Simulation summary

1. amorphous indium gallium zinc oxide with an atomic ratio of In:Ga:Zn = 3:2:1, Ga atom (bonded to 4 O; 3.82 Å from the defect) at an O vacancy holding one H (charge +1; as H on metal; the missing O was bonded to 3 In and 1 Ga; nearest metals Ga at 2.1 Å, In at 2.2 Å, In at 2.3 Å, In at 2.6 Å and Zn at 3.6 Å): HSE06 on r2SCAN geometries (remark: such values missed their lab check; a learned potential made the glass) C_Q(⁷¹Ga) 10.3 MHz